{"compound": "4H-SiC(0001) with each outermost Si capped by one OH", "system": "C atom (bonded to H, O and 2 C) of intact adsorbed AlMe2(OiPr), adsorbate coverage of 1.02 per nm²", "method": "r²SCAN on r²SCAN+rVV10 geometries", "remark": "an idealized termination", "initial-state Bader charge of C (no core hole) [e]": 0.51, "C Bader charge (core-hole state, incl. hole charge) [e]": -0.57, "adsorbate's uptake of Bader electrons in response to core ionisation (overstates the charge transfer)": 0.09}
{"compound": "hybrid organosilica glass (SiCOH) with CH2 substituted for one in four bridging oxygens (simulation cell Si32C16O48H32)", "system": "reaction Si-O + CH3OH → Si-OCH3 + H-O of one molecule with one Si-O bond, attack on Si bonded to 3 O and 1 C, cleaving one typical 1.62 Å bond to O that bridges 2 Si at 133°", "method": "r²SCAN+rVV10", "remark": "not checked against measurements; the glass is a bond-switching model", "initial-state energy (molecule next to the bond) referenced to the free gas and the bare glass [eV]": -0.70}
{"compound": "F diffusion along the coincidence-site-lattice interface between Rh(111) and Al-terminated α-Al2O3(0001)", "system": "lattices matched 3:1 by surface cells, in-plane rotation 30°, Al2O3 lattice strained to fit by -2.2% and -2.2%", "method": "RPBE", "remark": "the same calculation in r2SCAN missed its lab check; an idealized interface; the cell's two interfaces act on each other across the thin layer", "excess energy of F on a substitutional site over the most favorable F configuration there [eV]": 0.85, "energy difference between the substitutional F–vacancy pair on Rh sites and the most stable state of F there [eV]": 0.00}
{"compound": "cubic yttrium oxide", "space_group": "Ia-3, no. 206", "system": "scandium dopant on an yttrium site, charge +1, spin 1/2, on the Y site with 6 O at a mean 2.28 Å, about C1 symmetry, nucleus: O with 4 Y at 2.23 to 2.34 Å, 3.06 Å from the atom with the most spin", "method": "DD-PBE0 on HSE06 geometries", "a_iso(¹⁷O) [MHz]": -2.04, "uniaxial hyperfine constant b of the oxygen-17 nucleus (A∥ = a + 2b) [MHz]": -3.40, "oxygen-17 quadrupole coupling constant (QCC) [MHz]": 0.76, "net spin within the atom's Voronoi cell [electrons]": 0.017}
{"compound": "InGaZnO4", "space_group": "P2/m", "system": "Mn on Ga's site, Ga and Zn ordered in rows, charge -1, spin 5/2, about Cs symmetry, nucleus: Mn with 5 O at 2.06 to 2.27 Å, part of the defect and with the most spin", "method": "PBEsol on HSE06 geometries", "remark": "transition-metal guests' couplings missed their lab check; the orbital term is left out, and may be large", "⁵⁵Mn Fermi contact parameter [MHz]": -118, "⁵⁵Mn anisotropic hyperfine coupling b (A∥ = a + 2b) [MHz]": -0.66}
{"compound": "L10 TiAl(101) / 7.2 F atoms per nm² / L10 TiAl(101) junction", "system": "stacking from bottom to top, close-packed rows parallel, leads aligned", "method": "LDA + Landauer transport", "remark": "the same calculation in r2SCAN missed its lab check on sharp joins of pure metals; an idealized interface; its magnetic state is unsure", "spin-up specific resistance [fΩ m²]": 4.98, "RA_↓ [fΩ m²]": 4.98}
{"compound": "clean Al(111)", "system": "band of the rock of CH3 bonded to Al (2 modes per cell) at the reacting site after the step SiMe3* → SiMe2* + Me* (earlier: SiMe3(NMe2) dissociates at its bond to NMe2), simulation cell of 1.1 nm²", "method": "rev-vdW-DF2", "remark": "not checked against measurements; the product may have lower forms", "I_IR per cell (E ⊥ surface) [km/mol]": 9.0}
{"compound": "reaction Pt(MeCp)(CH3)3* + O* → Pt(CH3)3* + cyclo[C(CH3)(O)CHCHCHCH]* on Pt(111)", "method": "rev-vdW-DF2", "remark": "this method puts whole depositions too far uphill", "reaction energy with each species adsorbed separately [eV]": -2.09}
{"compound": "Lu-doped monoclinic Hf0.5Zr0.5O2 (P21/c) with Lu on 6.25% of cation sites and charge-compensating vacancies on 1.56% of O sites", "system": "in-plane lattice fixed to the polar phase's (111) plane at +2% biaxial strain, most stable orientation of this phase, one Hf15Zr15Lu2O63 special quasirandom structure", "method": "DFT-PBEsol", "remark": "not checked against measurements", "total energy difference with respect to the Pca2_1 ferroelectric film [meV per formula unit]": -13.7}
{"compound": "B2H6 adsorbed on OH/H2O-terminated GaN(0001), 3 OH and 1 H2O per 4 top Ga atoms", "system": "0.95 intact molecules per nm²", "method": "rev-vdW-DF2//r²SCAN+rVV10", "remark": "not checked against measurements; the slab has an unscreened polarization field; the surface is metastable, as it has a lower form; at best metastable, as a reacted form is lower in r2SCAN+rVV10", "adsorption energy, defined as E(adsorbate/surface) − E(surface) − E(free adsorbate) [eV]": -0.28}
{"compound": "V_Ga decorated with H near the a-HfO2/a-InGaZnO4 interface", "system": "d_int = 1.0 Å (in a-InGaZnO4, from interface #1)", "method": "DFT-r2SCAN", "remark": "one site in one model; a metastable level in HSE06; the glass itself may hold the carrier; includes a wider rearrangement of the stack; an unsure charge correction; a broken-symmetry spin state; the same calculation in HSE06 missed its lab check", "defect level (+4/+3) above E_V of a-InGaZnO4 [eV]": 0.39}
{"compound": "amorphous In-Ga oxide (In:Ga = 3:1)", "system": "O atom (bonded to 4 In at 2.13 to 2.30 Å), defect-free, quenched sample 5", "method": "HSE06 on r²SCAN geometries", "remark": "such values missed their lab check; a learned potential made the glass", "nuclear quadrupole coupling constant C_Q of ¹⁷O [MHz]": -2.36}
{"compound": "In_2 on clean rutile TiO2(110)", "system": "lowest-energy structure lying parallel to the surface", "method": "r²SCAN+rVV10", "remark": "depends on the slab's thickness", "min. d(In–In), intracluster [Å]": 3.86, "d_min(O_surf) [Å]": 2.31, "net Bader charge of the cluster [e]": 1.55, "net Hirshfeld spin moment of the cluster [Bohr magnetons]": 0.0, "cluster–support adhesion energy, E_adh (gas-phase cluster fixed in the adsorbed geometry as reference, positive for binding) [eV]": 4.10}
{"compound": "beta-Si3N4", "space_group": "P63/m", "system": "Tc on Si's site, net spin 2 μB at charge +1 and 1 μB at charge 0", "method": "DFT-HSE06", "remark": "such energies were too low in their lab check", "E_em^vert (e⁻ capture, initial q = +1) [eV]": 3.50, "vertical photoionization energy for electron emission from charge state 0 [eV]": 4.69, "vertical photoluminescence energy for hole capture at charge 0 [eV]": 1.08, "optical ionization energy (vertical) for hole detrapping from charge +1 [eV]": 2.27}
{"compound": "reaction Si(CH3)3(N(C(CH3)(NCH(CH3)2))(CH(CH3)2))* → Si(CH3)2(N(C(CH3)(NCH(CH3)2))(CH(CH3)2))* + CH3* on Co(0001)", "method": "optB88-vdW//rev-vdW-DF2", "remark": "the same calculation in rev-vdW-DF2 missed its lab check", "intrinsic activation energy of the surface step, from the adsorbed reactant [eV]": 1.56, "E_TS relative to the gas-phase reactant [eV]": 0.36}
{"compound": "O-vacancy defect near the interface of an amorphous ZrO2 film on amorphous Al2O3", "system": "d_int = 5.2 Å (in a-Al2O3, from interface #1)", "method": "TASK", "remark": "one site in one model; a nearby site is lower; a lower state of another sort isn't counted; a lower structure may be missing; the same calculation in HSE06 missed its lab check", "defect level (+2/0) above E_V of a-ZrO2 [eV]": 2.33}